Computed values

formula, space group, case, theory, remark, result
an extra Bi atom in amorphous SiO2, -, "charge -1, Fermi level at mid-gap, mean over cells' lowest sites", DD-PBE0 on r2SCAN geometries, not checked against measurements; a learned potential made the glass, solution energy (against a free Bi atom) 3.44 eV
Si(100)-(2×1) slab with one NH2 at the same end of every dimer in a row and one H at the opposite end, -, "surface N atom (bonded to 2 H and Si, and to Zr of the adsorbate; 0.1 Å above the adsorbate-free surface's top heavy atom; one of 2 alike) beside intact adsorbed ZrCl4, coverage 0.85 × 10¹⁴ cm⁻²", r2SCAN ΔSCF on r2SCAN+rVV10 geometries, "its lab check passed, but had no case like this", "core-level N 1s binding energy (from the vacuum level of the adsorbate-free surface, calibrated to one measured line) 403.01 eV"
the gas-phase reaction WMe6 + H2O → WMe5(OH) + CH4, -, -, r2SCAN-D4//PBE0-D3(BJ), not checked against measurements, reaction enthalpy at 298 K -144.3 kJ/mol
one added water molecule (whole or as two hydroxyls) in amorphous In-Ga oxide (In:Ga = 1:5), -, "at a site beside a void where it rests at charge 0 as two hydroxyls, with O bonded to Ga at 1.92 Å, Ga at 2.02 Å, and O bonded to In at 2.18 Å, In at 2.21 Å, Fermi level at the conduction band minimum, against water vapour", HSE06 hybrid DFT, "a learned potential made the glass; not checked against measurements, and a related check on crystals missed; without dispersion; one site in one model", formation energy (charge 0) -1.15 eV
SiO2 on Si(001), -, O atom (bonded to 2 Si at 1.61 to 1.62 Å with an angle of 145°; 5.3 Å into the amorphous SiO2 from the interface) in a stack, r2SCAN ΔSCF on HSE06 geometries, atoms' shifts narrowly missed their lab check; one small model of the interface, core-level O 1s binding-energy shift (relative to the mean line inside the amorphous SiO2) 0.05 eV
excess fluorine atom in a-Ti35Al15N50, -, ensemble average over cells, r2SCAN on a learned potential's geometries, "a learned potential made the glass; too high, as those sites weren't relaxed in DFT", median energy of its other sites above the most stable 2.07 eV
the gas-phase reaction Ti(nPr)4 → TiH(nPr)3 + propene, -, -, transition-state theory on CCSD(T)//ωB97M-V, not checked against measurements; the saddle lies below the separated products, log10 of the high-pressure rate constant in s⁻¹ (200 °C) -0.1; log10 of the high-pressure rate constant in s⁻¹ (300 °C) 2.1; log10 of the high-pressure rate constant in s⁻¹ (400 °C) 3.7
solution-phase equilibrium H2PO4⁻ + [Cu(H2O)6]²⁺ ⇌ [Cu(H2PO4)(H2O)4]⁺ + 2 H2O (solvent: water), -, "ligand, in any protonation state: phosphate", PBE0-D3(BJ)/SMD//B3LYP-D4 with 12 explicit outer waters, the same calculation in ωB97M-V/SMD missed its lab check; the method's mean absolute error on like measurements is 2.2 log units, log10 of the binding constant at 25 °C 1.4
CoW2B2, Immm, "(001) single crystal, transport along [100], fully diffuse surface scattering (p = 0)", r2SCAN + a Boltzmann size-effect model, not checked against measurements; its bulk resistivity comes from a calculation that missed its lab check, thin-film resistivity at 295 K (5 nm thick) 25.8 μΩ cm; thin-film resistivity at 295 K (10 nm thick) 22.0 μΩ cm; thin-film resistivity at 295 K (20 nm thick) 19.9 μΩ cm
molecular N2 interstitial defect in amorphous InGaO (In/Ga = 3/1), -, "relative to N2 in the gas phase, for E_F at the conduction band minimum", HSE06 hybrid DFT, a learned potential made the glass; not checked against measurements; without dispersion, standard deviation over sites beside voids of the formation energy (charge 0) 0.24 eV
conversion of adsorbed CH3CHC(C)O and adsorbed oxygen into adsorbed CH2CHC(C)O and adsorbed OH on Ru(10-15), -, -, rev-vdW-DF2, not checked against measurements, reaction energy (each species adsorbed separately) 0.12 eV
gaseous bis(cyclopentadienyl)dimethylhafnium (HfCp2Me2), -, "C atom (bonded to H, 2 C and Hf; one of 10 alike), free molecule", r2SCAN+rVV10, -, bond length C-H 1.08 Å; bond length C-C 1.41 Å; bond length C-Hf 2.52 Å
"F adsorbed on clean NiAl(110), coverage 17.3 nm⁻²", -, "removal of one surface atom as NiF2(g), cell area 0.92 nm²", r2SCAN+rVV10, "not checked against measurements; a rebuilt layer, which a real surface needn't reach; an upper bound", "removal energy (at the easiest site found, with any ligands taken from the surface) 6.11 eV"
gas-phase dissociative ionization e⁻ + P(vinyl) → P + C2H3⁺ + 2 e⁻, -, -, CCSD(T)//ωB97X-D3(BJ), not checked against measurements, thermochemical threshold energy at 0 K 12.16 eV
isolated neutral C–Kr diatomic system, -, "positive sign corresponds to δ+ on Kr, lowest electronic state obtained", scalar-relativistic r2SCAN, -, dipole moment (0.125 Å apart) 0.36 D; dipole moment (0.15 Å apart) 0.16 D; dipole moment (0.2 Å apart) -3.92 D; dipole moment (0.25 Å apart) -3.21 D; dipole moment (0.3 Å apart) -0.95 D; dipole moment (0.35 Å apart) -0.40 D
rutile TiO2 with 1 Al for Ti and 1 interstitial H in 8 formula units, -, "lowest arrangement found, (001) film at -2% biaxial strain, space group P1, the ideal rutile cell's axes a ≤ b, single domain at 0 K and fixed strain", GGA-PBEsol, the same calculation in r2SCAN+rVV10 missed its lab check; r2SCAN+rVV10 missed a lab check of how strain shifts anatase's soft mode; undoped rutile TiO2 comes out much too soft, "polarization induced by 1 MV/cm (normal to the film, in the softer sense) 11.33 μC/cm²; energy density stored at 1 MV/cm (normal to the film, in the softer sense) 5.45 J/cm³"
ligand exchange [TaO(OH)3(H2O)2] + Br⁻ + H⁺ ⇌ [TaBr(OH)4(H2O)] + H2O in water, -, -, r2SCAN-D4/SMD//B3LYP-D4 with 12 explicit outer waters, "not checked against measurements, and ωB97M-V/SMD's mean absolute error on binding constants is 1.8 log units", log10 of the equilibrium constant at 25 °C -5.0
an adlayer of CH3O on Co/Si-terminated CoSi(100), -, 1.17 nm² cell, rev-vdW-DF2, the surface itself rearranges; lies above a mixture of thinner and denser layers in rev-vdW-DF2, work function (7.7 per nm²) 3.36 eV; mean Bader charge per adsorbate (7.7 per nm²) -0.78 e
monoclinic HfO2, -, "(Sr_{Hf}–H_{i}) defect complex, charge -1, C1 symmetry, local vibrational mode: the highest of 2, mainly a stretch of O-H", RPBE at r2SCAN's lattice, -, harmonic wavenumber 3535 cm-1
clean SrO-terminated (001) surface of tetragonal SrTiO3, -, "etch step CF4(g) → CF3 (on 1 O and 1 Sr) + F (on 4 Sr and 1 Ti) (CF4 breaking its C-F bond), cell area 1.21 nm²", HSE06-D3(BJ)//r2SCAN+rVV10, not checked against measurements, activation barrier (from the adsorbed state) 1.80 eV; transition-state energy (relative to the separated reactants) 1.53 eV; reverse barrier 4.77 eV; overall barrier (largest rise from any state to a later one) 1.80 eV
TiN(100) (clean surface), -, "bis(tert-butylimido)bis(dimethylamido)molybdenum adsorbed on a full inhibitor layer of pyridine (bound by pyridine → C5H4N* + ½ H2; 4.5 per nm²), less one molecule per cell,, surface cell area 1.78 nm², p = 10 Pa", transition-state theory on rev-vdW-DF2//r2SCAN+rVV10, not checked against measurements; with estimated vibrations, "log10 of the equilibrium fractional coverage by the intact molecule, ignoring reactions (250 °C) -10.7"
OH-terminated α-cristobalite SiO2(101) with 4.9 single Si-OH groups per nm², -, "band of the antisymmetric Si-O stretch of O bonded to two Si (one mode per cell) at the reacting site before the step O-SiH2I* + H2O → O-SiH2(OH)* + HI (earlier: SiH2I2 binds at O-H and loses I as HI), simulation cell of 1.6 nm²", r2SCAN+rVV10, such values missed their lab check in r2SCAN+rVV10, harmonic wavenumber 1172 cm-1; harmonic wavenumber with D in place of H 1167 cm-1
AlIr5Mg2B2, P4/mbm, DFT-r2SCAN optimised crystal structure, LAK + Boltzmann transport with a constant relaxation time, the same calculation in r2SCAN missed its lab check on Hall coefficients for a constant mean free path; a component's sign depends on the scattering that is assumed; so anisotropic that a polycrystal's value can lie far from the mean, ordinary weak-field Hall coefficient at 295 K (negative if electron-like) (field along a) 2.21 ×10⁻¹⁰ m³/C; ordinary weak-field Hall coefficient at 295 K (negative if electron-like) (field along c) 0.979 ×10⁻¹⁰ m³/C; ordinary weak-field Hall coefficient at 295 K (negative if electron-like) (averaged over directions) 1.80 ×10⁻¹⁰ m³/C
interstitial N at the Σ11 (113)[1-10] symmetric tilt grain boundary in L12 Al3Sc, -, one segregated atom for every 1.11 nm² of boundary, GGA-PBEsol, not checked against measurements, segregation energy from an interstitial site in bulk Al3Sc (negative if bound) (most stable site) -0.56 eV